DFT results

[PBE] Rb3TiF7 in P4/mbm: mass density = 3.489 g cm⁻³, mean nearest-neighbor separation = 2.265 Å, cell parameter a = 8.300 Å, unit-cell edge length c = 6.041 Å, d_avg (Rb site to first-shell neighbours) = 3.032 Å; vs experiment: a = 8.202, c = 5.979 Å (K3SiF7 type); Rb3TiF7 (phase not stated): density = 3.63 g/cm³
[PBE] NbCrP in Pnma: net magnetization = 0.48 μ_B/atom
[PBE] Ti4S2Se3Te3 in P3m1: mean density of states in a window of roughly ±0.4 eV centred on E_F = 0.577 states/eV per atom
[PBEsol] YSc5N6 in P2/m: cell parameter a = 5.559 Å, unit-cell parameter b = 3.208 Å, unit-cell edge length c = 7.856 Å, mass density = 4.715 g cm⁻³, mean nearest-neighbor separation = 2.237 Å, β (conventional cell) = 90.02 °